First-principles data

- Ag2 F6 Y1 [Immm, #71]: DFT (r2SCAN) absorptive part of the interband relative permittivity at 3 eV 1.0, absorptive part of the interband relative permittivity at 5 eV 0.25
- Mg4RhAu2 [R-3m]: DFT (r2SCAN) number of 4d electrons per rhodium atom in filled states 9.0, band center ε_4d − E<sub>F</sub> of occupied Rh states -1.79 eV, number of 5d electrons per gold atom in filled states 9.8, band center ε_5d − E<sub>F</sub> of occupied Au states -5.10 eV
- Ba9Al4 [I4/m]: DFT (r2SCAN) net magnetization 0.03 μ_B/atom
- Ga2 Tb3 [I4/mcm, #140]: DFT (r2SCAN) formation enthalpy -0.64 eV atom⁻¹
- C<sub>20</sub>H<sub>12</sub>F<sub>4</sub>N<sub>2</sub> [P2<sub>1</sub>/c, #14]: r2SCAN+rVV10 formation enthalpy -0.18 eV atom⁻¹
- orthorhombic Ag<sub>8</sub>SiS<sub>6</sub>: DFT (r2SCAN) energy separation between the two highest valence bands 0.00 eV
- Cd1 Cl6 K1 Pu1 [P-31c, #163]: r2SCAN+rVV10 density of states effective mass for electrons 18 mₑ, conduction band effective density of states N<sub>c</sub> at 300 K 1.9e+21 cm^-3, gap to the next-higher conduction band in the same spin channel 0.00 eV, energy offset to the CBM of the other spin channel 1.49 eV, hole density-of-states effective mass 25 mₑ, VB effective density of states at 300 K 3.1e+21 cm^-3
- LaNiPoO6 [C2]: hybrid DFT (HSE06) maximum absolute local magnetic moment on Ni (atomic-sphere integration) 0.89 μ_B